interstitial B in a stack of amorphous HfO2 and amorphous SiO2 between TiN(001) electrodes with 1.7 more O per nm² (1.5 Å from the electrode's outer plane at interface 1 (with the amorphous HfO2), 8.6×10¹³ per cm²) was studied in PBEsol (remark: one site in one model; includes a wider rearrangement of the stack; only its sign was checked against measurements), where its electron injection barrier shift (positive = EWF increase) equals -0.41 eV.
Ge in place of Al in the a-Al2O3 stack between Mo(110) electrodes, with an added 6.2 O/nm² (2.4 Å off the electrode's outermost plane at interface 1, site: 5 O, 8.9×10¹³ per cm²) was studied in r²SCAN (remark: one site in one model; includes a wider rearrangement of the stack; only its sign was checked against measurements), where its electron injection barrier shift (positive = EWF increase) equals -0.10 eV.
Within PBEsol, interstitial F in a stack of amorphous HfO2 sandwiched between TiN(001) electrodes (located in the electrode at a distance of 2.2 Å from interface #1, areal concentration 8.6×10¹³ cm⁻²) (remark: one site in one model; the defect moves or rebonds away from this site; only metastable here; another form of the defect shifts it differently; only its sign was checked against measurements) is found to have an electron injection barrier shift (positive = EWF increase) of 0.00 eV.
Al on Zr's site in a stack of amorphous ZrO2 between TiN(001) electrodes with 5.2 more O per nm² (2.5 Å from the electrode's outer plane at interface 1, at a site bonded to 1 N + 6 O, 8.6×10¹³ per cm²) was studied in r²SCAN (remark: one site in one model; includes a wider rearrangement of the stack; only its sign was checked against measurements), where its electron injection barrier shift (positive = EWF increase) equals 0.17 eV.